Calculated properties

Task: estimate the r²SCAN result for H_i near the SiO2/Si-strained Si0.75Ge0.25(110) interface (depth 0.3 Å in Si0.75Ge0.25 (interface 1), 2-fold Si coordination for q = +1, 1-fold for q = -1) (remark: one site in one model; shallow levels aren't counted).
Answer: equilibrium charge state with EF = E_VBM of Si0.75Ge0.25 1 e and thermodynamically stable charge state at EF = E_CBM in Si0.75Ge0.25 -1 e

Q: What does r²SCAN give for N on Si's site near the interface of pseudomorphic Si0.75Ge0.25 on Si(001) (at a depth of 0.3 Å in the Si0.75Ge0.25 from interface 1, with 1 Ge + 3 Si as nearest neighbors) (remark: one site in one model; shallow levels aren't counted)?
A: The equilibrium charge state with EF = E_VBM of Si0.75Ge0.25 is 0.00 e and the thermodynamically stable charge state at EF = E_CBM in Si0.75Ge0.25 is -1 e.

Q: What does r²SCAN give for interstitially incorporated H close to where the HfO2/SiO2 stack meets a strained Si0.75Ge0.25(001) layer pseudomorphic to Si (0.0 Å into the Si0.75Ge0.25 from interface 1, the upper (001) face of Si0.75Ge0.25 against SiO2, bonded to 1 Ge + 1 Si at charge +1, bonded to 1 Si at charge -1) (remark: one site in one model; shallow levels aren't counted)?
A: The equilibrium charge state with EF = E_VBM of Si0.75Ge0.25 is 1 e and the thermodynamically stable charge state at EF = E_CBM in Si0.75Ge0.25 is -1 e.